First-principles data

Within r2SCAN with a full core hole, an O atom (of a hydroxyl; neighbours In at 2.23 Å (which has 5 O), In at 2.28 Å (6 O), In at 2.52 Å (6 O); H at 0.974 Å; 0.97 Å from the defect) at interstitial H (charge +1; as a hydroxyl; nearest metals In at 2.4 Å, In at 2.6 Å, Ga at 2.9 Å, In at 3.0 Å and Ga at 3.1 Å) in amorphous InGaZnO4 (remark: such values missed their lab check; a learned potential made the glass) is found to have a shift in the O K-edge absorption threshold with respect to the same atom without the defect of 1.94 eV and an E_centroid(with defect) − E_centroid(without defect) for the same atom's O K-edge absorption of 0.70 eV.